RPBE gives Ga3Ni2 (P-3m1) (remark: −0.31 eV on another face) a DFT-RPBE adsorption energy of atomic hydrogen minus that of OH of -0.08 eV.